First-principles data

HSE06 predicts that BaAg2InSe4 (I-42m) has a calculated VBM–CBM gap of 0.00 eV.
HSE06 predicts that Fe2Mn (C2/m) has a calculated VBM–CBM gap of 0.00 eV.